Computed values

formula, system, theory, remark, result
amorphous Ta2O5 with 4.7×10¹⁴ OH/cm², "reaction MoOF4 → MoOF3* + F*, A = 1.27 nm² per cell", r²SCAN+rVV10, one patch of a glass that a learned potential made; the slab has a lower form, Mo–O separation at the saddle point for the bond that forms 1.90 Å; F–Ta separation at the saddle point for the bond that forms 1.94 Å; Mo–F separation at the saddle point for the bond that breaks 2.89 Å; lower bound on the imaginary frequency of the transition state 56 cm^-1
Mo(110) with 3.6 O/nm² on the terrace, "etch step *MoO + *O → MoO2(g) (the Mo is an adatom, and takes O from the terrace), surface area of 1.12 nm² per cell", r²SCAN+rVV10, -, "molybdenum-oxygen distance in the transition-state geometry, for the bond that forms 2.78 Å; Mo–O separation at the saddle point (shortest of 3 bonds broken in the reaction) 1.99 Å; Mo–O separation at the saddle point (longest of 3 bonds broken in the reaction) 2.59 Å; lower bound on the imaginary frequency of the transition state 231 cm^-1"